## amorphous Zn38Ge30W20Ga12 oxide
r2SCAN+rVV10 results
remark: a learned potential made the glass
harmonic heat capacity (500 K): 0.503 J/(g K)
harmonic heat capacity (600 K): 0.522 J/(g K)